{"compound": "VReS₄ (vanadium rhenium sulfide)", "system": "nanosheet, biaxial strain ε_∥ = +1%", "method": "AM05", "ionization energy [eV]": 5.68}